Computed values

Crystal, Symmetry, Case, Functional, Remark, Result
ordered Sn0.5Ge0.5Te, C2, "Bi-for-Sn substitution (site 2 of 3), on 1 of 9 sublattice sites", GGA-PBEsol, -, theoretical E_gap (HOMO-LUMO) 0.000 eV
AgCuAsO4, I-4, "neutral Li interstitial, 28-site supercell", WC, -, theoretical E_gap (HOMO-LUMO) 0.000 eV
β-Cu3V2O8, -, "Ag-for-Cu substitution (site 2 of 2), on 1 of 6 sublattice sites", PBEsol0, not the ground state, theoretical E_gap (HOMO-LUMO) 2.691 eV; total spin magnetic moment of the cell 4 μB; largest local spin magnetic moment μ_spin 0.734 μB
Ga8N5P3, P3m1, "Se-for-N substitution (site 1 of 5), on 1 of 15 sublattice sites", HSE, -, theoretical E_gap (HOMO-LUMO) 0.000 eV
ordered Sn0.5Ge0.5Se0.5Te0.5, Pm, "neutral missing Te atom, 32-site supercell", HSE, -, theoretical E_gap (HOMO-LUMO) 0.179 eV
AA-stacked graphite (C), -, "neutral vacancy, 72-site supercell", rev-vdW-DF2, -, theoretical E_gap (HOMO-LUMO) 0.000 eV
NiAs-type BaO, -, "As-for-O substitution, on 1 of 24 sublattice sites", r²SCAN, -, theoretical E_gap (HOMO-LUMO) 0.752 eV
PdAg2F5, P-1, -, r²SCAN, -, theoretical E_gap (HOMO-LUMO) 0.000 eV